Computed values

According to HISS, the (010) surface of NiAgIn2 [Imm2] (8.6 Å film) (remark: doubtful: it includes the strain energy of another functional's geometry) has a surface energy γ of 0.9 J/m².
At the rev-vdW-DF2 level, substitutional Ge on the Sn site (GeSn) in cubic antiperovskite Ba₃SnN (1 in every 8 substituted) shows a substitution energy E_sub of 0.5 eV.